Simulation summary

| compound | space group | functional | screened Coulomb parameter N(E_F)⟨W⟩_FS |
|---|---|---|---|
| CoNi2Sn4 | C2/m | a calculation of the electrons' pair interaction (RPA screening on LDA's bands) | 0.31 |
| LaMg₄Ni | P6̄2m | a calculation of the electrons' pair interaction (RPA screening on LDA's bands) | 0.55 |
| HfZr₄N₅ | I4/m | a calculation of the electrons' pair interaction (RPA screening on LDA's bands) | 0.21 |
| Nb₂Ni₅ | Ibam | a calculation of the electrons' pair interaction (RPA screening on LDA's bands) | 0.37 |